Crystal	Symmetry	Method	Remark	Total magnetic moment per atom [μB/atom]
Ba16LaCu7TaTe7O48	P2/m	r2SCAN+U	the magnetic order is undecided	0.01
Nb₂In₂C	P6₃/mmc, #194	r2SCAN+rVV10	-	0.00